- non-crystalline InGaZnO4 formed by cooling at 3 kelvin per picosecond, O atom (bonded to 1 In and 2 Ga; to 1 In, 2 Ga and 1 Zn without the defect; 2.63 Å from the defect) at interstitial H (charge -1; as H on metal; nearest metals Zn at 1.6 Å, In at 1.8 Å, In at 3.4 Å, In at 3.4 Å and Zn at 3.4 Å): HSE06 on r2SCAN geometries (remark: such values missed their lab check; a learned potential made the glass; usually not the lowest form at this charge; includes a lasting rearrangement of the glass) ¹⁷O C_Q 4.36 MHz